{"compound": "galena (lead sulfide)", "system": "C_i center", "method": "HSE06", "nearest-neighbor C-S distance (charge state +4) [Å]": 1.71, "nearest-neighbor C-S distance (charge state +3) [Å]": 1.77, "nearest-neighbor C-S distance (charge state 0) [Å]": 1.67, "nearest-neighbor C-S distance (charge state -1) [Å]": 1.70, "nearest-neighbor C-S distance (charge state -2) [Å]": 1.74}